Computed values

| Formula | Symmetry | Theory | Remark | ΔH_f [eV atom⁻¹] |
|---|---|---|---|---|
| Pt3CuZn4 intermetallic | Cmcm | LDA | doubtful: it includes the strain energy of another functional's geometry | -0.53 |
| GePt2S4Se2 | P3m1 | HSE06 | doubtful: it includes the strain energy of another functional's geometry | -0.33 |